Pt₃Te₄ (0001)/BaSnO₃ (100) interface by r²SCAN+rVV10 => shortest distance across 2.97 Å, interface dipole -0.340 eV
Cu₂SnTe₃ (010)/InN (112̄0) interface by r²SCAN+rVV10 => shortest distance across 1.90 Å, interface dipole -0.0644 eV
I-42d ZnSnAs2(110) on P21/c Ca3WO6(10-1) by r²SCAN+rVV10 with HSE06 band edges => valence offset (film less substrate) 3.15 eV, conduction offset (film less substrate) -0.824 eV
NbPd₃ (112)/BaMg₂Sb₂ (0001) interface by r²SCAN+rVV10 (remark: this method failed a lab check: work of separation) => work of separation 1.85 J/m²
CaCrO₄ (100)/HgCdO₂ (100) heterojunction by r²SCAN+rVV10 with HSE06 band edges => valence offset (film less substrate) -1.58 eV, conduction offset (film less substrate) 0.133 eV
TiN (110)/MoS₂ monolayer junction by r²SCAN+rVV10 with HSE06 band edges (remark: this method failed a lab check: a barrier's change between two contacts, against spectra) => electron barrier 0.335 eV, hole barrier 1.74 eV
PrNi₂Ge₂ [I4/mmm, no. 139], (103)-oriented surface, spin polarization neglected by r²SCAN => work function 3.97 eV
InAs/In₀.₈₁₂₅Ga₀.₁₈₇₅As₀.₈₇₅P₀.₁₂₅ heterojunction, coherently strained to (001)-oriented In₀.₈₁Al₀.₁₉As by HSE06 with spin–orbit coupling => electron barrier from the first layer into the second 0.0761 eV, hole barrier from the first layer into the second 0.0816 eV, calculated first layer's gap 0.313 eV, calculated second layer's gap 0.470 eV
P-6m2 TaN(10-10) on P3121 Te(10-10) by r²SCAN+rVV10 with HSE06 band edges (remark: this method failed a lab check: a barrier's change between two metals on one substrate) => electron barrier 0.517 eV, hole barrier -0.105 eV
AuSn₄ (010)/RuSi (100) interface by r²SCAN+rVV10 => shortest distance across 2.66 Å, interface dipole -0.257 eV
Pd (100)/K₂PtCl₆ (100) interface, fit 4 by r²SCAN+rVV10 (remark: this method failed a lab check: work of separation) => work of separation 0.484 J/m²
Bi₂Te₂Se/MoO₃ heterobilayer by r²SCAN+rVV10 (remark: unreliable, as it has next to no gap) => binding energy 11.9 meV/Å², spacing 3.13 Å
SrO (100)/Li₃NbO₄ (100) interface by r²SCAN+rVV10 => work of separation 0.924 J/m², shortest distance across 1.95 Å, interface dipole -1.71 eV
InOBr/HfS₂ heterobilayer by r²SCAN+rVV10 => binding energy 11.1 meV/Å², spacing 3.36 Å, interface dipole -0.0472 eV
TbHg (100)/BaTe₂ (101) interface by r²SCAN+rVV10 => shortest distance across 3.01 Å, interface dipole -0.0593 eV
Cu (110)/Ta₃I₇ (001) interface by r²SCAN+rVV10 (remark: this method failed a lab check: work of separation) => work of separation 0.516 J/m²
cubic NbN (100)/ErNiSb (100) interface by r²SCAN+rVV10 => shortest distance across 1.84 Å, interface dipole -0.437 eV
RuO₂ (101)/Tc (101̄0) interface by r²SCAN+rVV10 => work of separation 3.67 J/m², shortest distance across 1.98 Å, contact potential 0.725 eV
TaC (100) on an AgI (110) substrate by r²SCAN+rVV10 with HSE06 band edges (remark: this method failed a lab check: a barrier's change between two metals on one substrate) => electron barrier 0.592 eV, hole barrier 1.68 eV
Ag (111) on an AgAlTe₂ (101) substrate by r²SCAN+rVV10 with HSE06 band edges (remark: this method failed a lab check: a barrier's change between two metals on one substrate) => electron barrier 1.05 eV, hole barrier 0.917 eV
GaAs/Al0.4375Ga0.5625As on GaAs(001) by HSE06 with spin–orbit coupling => electron barrier from the first layer into the second 0.358 eV, hole barrier from the first layer into the second 0.254 eV, calculated first layer's gap 1.30 eV, calculated second layer's gap 1.92 eV
Ir₂Si (100)/In₄Se₃ (100) interface by r²SCAN+rVV10 (remark: this method failed a lab check: work of separation) => work of separation 2.59 J/m²
RuAl (110)/ZrO₂ (111) (baddeleyite structure) by r²SCAN+rVV10 => spacing 2.00 Å
NiSi₂ (111) on a BAs (110) substrate by r²SCAN+rVV10 with HSE06 band edges (remark: this method failed a lab check: a barrier's change between two metals on one substrate) => electron barrier 1.42 eV, hole barrier 0.338 eV